[hybrid DFT (HSE06)] wurtzite-stannite MgCu2SiSe4, iron substitutional on magnesium (FeMg), 1 in every 8 substituted: lattice constant a = 7.970 Å, b = 6.830 Å, lattice parameter c = 6.533 Å, mean distance between the dopant and its 4 nearest neighbours = 2.517 Å, relative change in volume per atom = -0.337 %
[DFT (LDA)] Co-Ag compound Co9Ag7 (P3m1): density of states within about 0.4 eV of the Fermi energy = 0.936 states/eV per atom, spin polarization near the Fermi level = -52.90 %, max. atomic spin moment m_s = 1.654 μ_B
[r2SCAN+SOC] Mo-Pd-Al compound MoPd6Al (P4/mmm): density of states within about 0.4 eV of the Fermi energy = 0.543 states/eV per atom, max. atomic spin moment m_s = 1.016 μ_B, largest magnitude of the atomic orbital moment μ_L = 0.017 μ_B
[WC] InCr4NiSe8 (I-4m2) (remark: doubtful): density of states within about 0.4 eV of the Fermi energy = 0.400 states/eV per atom, spin polarization near the Fermi level = 75.89 %, max. atomic spin moment m_s = 2.922 μ_B
[rev-vdW-DF2] hafnium telluride HfTe (P4/nmm): bulk modulus = 51 GPa
[r2SCAN+D3(BJ)] Pd-Cu-Al compound Pd6CuAl2 (Fmmm), (001) surface plane, 6.1 Å thick film: density of states within about 0.2 eV of the Fermi energy = 0.392 states/eV per atom
[hybrid DFT (HSE06)] Zr-Pd-Zn-Al compound Zr2Pd4ZnAl (P-3m1), iron substitutional on palladium (FePd) (next to 4 Pd, 3 Zn and 4 Zr), 1 in every 16 substituted: density of states within about 0.4 eV of the Fermi energy = 0.461 states/eV per atom
[BEEF-vdW] Ti4CrCN4 (C2/m), neutral antisite carbon on the nitrogen sublattice (CN) (next to 2 Cr and 4 Ti), pure-element reservoirs, 30-atom supercell (remark: not the ground state; doubtful: it includes the strain energy of another functional's geometry): energy of formation = 1.29 eV
[DFT-PBEsol] Ta-V-Cr compound Ta2VCr (P4/mmm): bulk modulus = 218 GPa
[DFT-PBEsol] HfZrCuSi4, (001) film, about 7 Å thick (on the ordered crystal's own axes): work function = 4.37 eV
[MACE-MPA-0+D3(BJ) (machine-learned potential)] lithium thallium chloride LiTlCl4 (C2/m): frequency of the lowest Γ-point optical mode (negative values denote imaginary frequencies) = 62.26 cm-1
[r2SCAN+SOC] Sc-Rh-In compound Sc3Rh2In3 (P-62m), zinc substitutional on indium (ZnIn), 1 in every 9 substituted (remark: doubtful: it includes the strain energy of another functional's geometry): energy of substitution = 0.47 eV
[DFT (r2SCAN)] iron silicide FeSi2 (P4/mmm), zirconium substitutional on iron (ZrFe), 1 in every 8 substituted (remark: doubtful): density of states within about 0.4 eV of the Fermi energy = 0.306 states/eV per atom, spin polarization near the Fermi level = 10.92 %, net spin magnetic moment per cell = 5.557 μ_B, max. atomic spin moment m_s = 1.150 μ_B
[vdW-DF-cx] kesterite Cu2ZnSnSe4 (I-4), Bi substituting for Sn, 1 in 4 (remark: doubtful: it includes the strain energy of another functional's geometry): energy of substitution = 0.86 eV
[r2SCAN+D3(BJ)-ATM] calcium zirconium vanadium oxide CaZrV2O8 (I-4m2), (100) surface plane, 10.5 Å thick film: conduction band minimum below the vacuum level = 4.83 eV
[optPBE-vdW] Ir-In-Al compound Ir5InAl4 (P4/mmm), (110) surface plane, 8.4 Å thick film: work function = 5.11 eV